Simulation summary

SrPb4Se5 (space group Immm) was studied in optB88-vdW (remark: doubtful: it includes the strain energy of another functional's geometry), where its E$_{form}$ equals -0.93 eV/atom.